Simulation summary

Compound; Symmetry; System; Method; Result
PbMgLi2; Fm-3m, No. 225; structure optimized with r2SCAN; hybrid DFT (HSE06); product ρλ of resistivity and mean free path (constant mean free path) 19.3 ×10⁻¹⁶ Ω m²
C36 Zn2Nb; -; structure optimized with r2SCAN; LAK; "product ρλ of resistivity and mean free path (constant mean free path, along a) 31.0 ×10⁻¹⁶ Ω m²; product ρλ of resistivity and mean free path (constant mean free path, along c) 27.7 ×10⁻¹⁶ Ω m²; product ρλ of resistivity and mean free path (constant mean free path, from the conductivity's mean over directions) 29.8 ×10⁻¹⁶ Ω m²"
NiLaP; P6_3/mmc, No. 194; structure optimized with r2SCAN; DFT (r2SCAN); "product ρλ of resistivity and mean free path (constant mean free path, along a) 20.4 ×10⁻¹⁶ Ω m²; product ρλ of resistivity and mean free path (constant mean free path, along c) 71.4 ×10⁻¹⁶ Ω m²; product ρλ of resistivity and mean free path (constant mean free path, from the conductivity's mean over directions) 26.8 ×10⁻¹⁶ Ω m²"
tetragonal pentatantalum trisilicide; -; structure optimized with r2SCAN; DFT (r2SCAN); "product ρλ of resistivity and mean free path (constant mean free path, along a) 17.8 ×10⁻¹⁶ Ω m²; product ρλ of resistivity and mean free path (constant mean free path, along c) 16.3 ×10⁻¹⁶ Ω m²; product ρλ of resistivity and mean free path (constant mean free path, from the conductivity's mean over directions) 17.3 ×10⁻¹⁶ Ω m²"